1. rhombohedral Hg2MgTe4Zn (R3m, No. 160), R3m-type order, 30% pairs of dissimilar atoms: DFT-PBEsol E_f -0.36 eV per atom
2. tetragonal CoPd2Re (I4/mmm, No. 139): DFT-r2SCAN Debye temperature from elastic wave velocities 398.1 K
3. orthorhombic Fe8PdPt (Cmmm, No. 65): DFT-r2SCAN magnetization M 2.25 μB per atom
4. Cu2ZnGeSTe3 (Amm2), at 1.5 GPa: PET-OMat-S (machine-learned potential) average volume per atom 24.9 Å3/atom
5. hexagonal CoHf3SSeTi3 (P-6, No. 174), -1.6% biaxial strain parallel to (0001): DFT-HSE06 density of states within about 0.2 eV of the Fermi energy 0.413 states/eV per atom, average of the two in-plane principal stresses (tension taken as positive) -4.233 GPa
6. monoclinic AgAuO2Pb (C2/c, No. 15): SCAN+rVV10 conduction-band effective mass 0.42 m₀
7. cubic Xe (Im-3m, No. 229): HSE06+D3 calculated lowest direct bandgap 7.379 eV [measured: Xe (solid, Fm-3m): band gap = 9.28 eV (exciton absorption spectrum)]
8. monoclinic Cl5Sb (P21/c, No. 14), at 4 gigapascals: r²SCAN+D3(BJ) (remark: doubtful: two programs disagree under rVV10) hole effective mass (harmonic mean over directions) 2.072 m₀
9. moganite (O2Si), uniaxially strained by -3% along [100]: DFT-PBEsol calculated band gap Eg 5.75 eV [measured: unstrained O2Si (phase not stated): band gap = 9.0 eV (indirect)]
10. Pd4CoNiIn6 (I4/mmm): DFT-HSE06 average volume per atom 17.0 Å3/atom
11. BaTiP2 (Cmcm): SCAN+rVV10 average volume per atom 24.1 Å3/atom
12. tetragonal GaN4Ti8 (I4/m, No. 87): DFT-PBEsol density of states within about 0.4 eV of the Fermi energy 0.551 states/eV per atom
13. monoclinic ordered Hf0.8Zr0.2S2 (C2/m, No. 12), +3% [010]/[001] shear strain: HSE06+D3(BJ) calculated band gap Eg 1.74 eV
14. rhombohedral GaIn7P5Sb3 (R3m, No. 160), -0.75% biaxial strain parallel to (0001): DFT-PBEsol calculated band gap Eg 0.00 eV
15. CS2 (Pbcn), at 1 GPa: HISS calculated band gap Eg 3.94 eV
16. orthorhombic Cu2GeSe3 (Cmc21, No. 36), -1.5% biaxial strain parallel to (010): DFT-HSE06 a 11.63 Å, unit-cell edge length b 6.926 Å, c-axis lattice parameter 6.407 Å, ρ 5.620 g cm⁻³, average nearest-neighbor distance 2.370 Å, shortest Cu–X distance (X in the first shell) 2.402 Å [measured: unstrained Cu2GeSe3 (tetragonal): density = 5.63 g/cm³ (300 K)]
17. orthorhombic Co3RuSi8 (Cmmm, No. 65): PET-OMat-S (machine-learned potential) Hill-averaged shear modulus GH 56.87 GPa, Young's modulus E in the Hill approximation 153.2 GPa, νH 0.347, polycrystalline longitudinal elastic wave velocity vl 6.884 km s⁻¹, transverse wave speed cT in a polycrystalline solid 3.332 km s⁻¹, Debye temperature from elastic wave velocities 467.3 K
18. epsilon-FeSi (P213, No. 198): PET-OMAD-S (machine-learned potential) average volume per atom 10.7 Å3/atom
19. tetragonal HfRh (P4/mmm, No. 123), in the TaRh lattice: WC calculated band gap Eg 0.00 eV [measured: unstrained HfRh (phase not stated): band gap = 0 eV (a metal, no gap)]
20. Cu2CdSnSe4 (Pmm2): DFT-HSE06 (remark: doubtful: it includes the strain energy of another functional's geometry) E_f -0.45 eV per atom
21. Cs2K2CdAsP (R-3m), R-3m order with 0% unlike pairs: DFT-PBEsol E_f -0.36 eV per atom
22. tetragonal AgFe3Ti8 (P4/mmm, No. 123): DFT (LDA) density of states within about 0.4 eV of the Fermi energy 1.036 states/eV per atom
23. orthorhombic Rh3Zn (Imm2, No. 44), -0.75% biaxial strain parallel to (100): DFT-r2SCAN a 2.738 Å, unit-cell edge length b 8.557 Å, c-axis lattice parameter 4.628 Å, ρ 11.46 g cm⁻³, average nearest-neighbor distance 2.616 Å, shortest Zn–X distance (X in the first shell) 2.616 Å
24. SeO2 (P1): rev-vdW-DF2 ρ 3.858 g cm⁻³, average nearest-neighbor distance 1.712 Å, a 4.255 Å, unit-cell edge length b 4.420 Å, c-axis lattice parameter 5.211 Å, ⟨d⟩ from the Se site to its 2 NNs 1.750 Å [measured: SeO2 (downeyite, P42/mbc): density = 4.161 g/cm³ (X-ray)]